DFT results

## Mn2PtCu [F222]
SOGGA11 results
remark: not the ground state
net magnetic moment μ: 1.97 μB per atom

## tetragonal ordered VNi$_5$As$_{0.5}$P$_{0.5}$ [No. 139]
MACE-MPA-0 (machine-learned potential) results
ΔH$_f$: -0.25 eV/atom

## orthorhombic Y$_3$Pd$_4$Ga$_4$ [No. 71]
PET-MAD-S 1.6 (machine-learned potential) results
ΔH$_f$: -0.90 eV/atom

## RhPd8 [I4/mmm], (100) surface, 8.2 Å film
DFT (r2SCAN) results
avg. NN distance r$_{NN}$: 2.681 Å
slab thickness between the outermost nuclei: 6.741 Å
min. internuclear distance: 2.673 Å

## orthorhombic FeCo$_4$Pt$_5$ [No. 47]
DFT-PBEsol results
N(E) within ~0.4 eV of E$_F$: 1.126 states/eV per atom
spin polarization near E$_F$: -51.00 %
largest single-site spin moment (m$_{max}$): 2.881 μB

## tetragonal ordered ZnSe$_{0.5}$Te$_{0.5}$(110) slab [No. 122], 14.5 Å thick
r²SCAN+rVV10 results
ionization potential (IP): 5.66 eV

## trigonal ordered In$_{0.625}$Ga$_{0.375}$Se$_{0.625}$S$_{0.375}$ [No. 156], N-for-S substitution (site 1 of 3), 1-in-9 replacement
r²SCAN+D3(BJ) results
remark: doubtful
total spin magnetic moment of the cell: 0.125 μB
largest single-site spin moment (m$_{max}$): 0.047 μB

## monoclinic Y$_3$In$_3$Ga$_2$N$_8$ [No. 6], neutral vacancy on the In sublattice (site 3 of 3), 32 atoms per supercell
DFT-PBEsol results
remark: doubtful
total spin magnetic moment of the cell: 1 μB
largest single-site spin moment (m$_{max}$): 0.588 μB

## triclinic H$_3$CdSI$_3$ [No. 1], 2D sheet, thickness of 2 layers
HISS results
remark: doubtful
EA: 2.69 eV

## tysonite-type BiF$_3$
hybrid DFT (HSE06) results
a-axis length: 7.065 Å
lattice parameter c: 7.177 Å
mass density: 8.542 g cm⁻³
avg. NN distance r$_{NN}$: 2.384 Å
min. internuclear distance: 2.358 Å
expt.: BiF3 (cubic, Fm-3m): density = 8.3 g/cm³ (298 K)

## monoclinic Ir$_2$Cu$_2$S$_3$O$_3$ [No. 8]
DFT-PBEsol results
remark: doubtful: the cell and its end members may not have kept one structure
enthalpy of mixing ΔH$_{mix}$ from the C2/m end members IrCuO$_3$ and IrCuS$_3$: 92.13 meV per atom

## ZrRuAl [P-62m], (10-10) surface, 8.4 Å film
DFT (r2SCAN) results
workfunction: 3.81 eV